| Formula | Symmetry | System | Method | Remark | Mass-weighted displacement ΔQ between the charge states (+3/+2) [amu^½ Å] | Largest displacement of an atom between the charge states (+3/+2) [Å] |
|---|---|---|---|---|---|---|
| α-Al$_2$O$_3$ | R-3c | oxygen-site carbon, N↑ − N↓ equivalent to 1 μB at q = +3 and 0 μB at q = +2 | HISS | it has rearranged away from the named sites | 1.58 | 0.20 |